DFT results

bare Ni(111) substrate, ordered monolayer of the carboxylic acid C7H5F9O2 (R-COOH → RCOO* + ½ H2, R = 1H,1H,2H,2H-perfluorohexyl), 3.21 molecules per nm², 1 per cell
functional: optB88-vdW on rev-vdW-DF2 geometries
remark: not checked against measurements; uncertain by about 0.2 μB
Δμ_spin of the ferromagnetic slab (coated − uncoated): 0.1 μB per molecule